First-principles data

tetragonal ordered GaSb₀.₅P₀.₅ in I-42d, temperature: 300, bands: hse06, carriers: electrons, doping: 19
functional: AMSET without the carriers' screening of phonons (r2SCAN's bands fitted to HSE06's, with spin-orbit coupling)
rate at which polar phonons scatter electrons in the pure crystal at 300 K: 5.6 per ps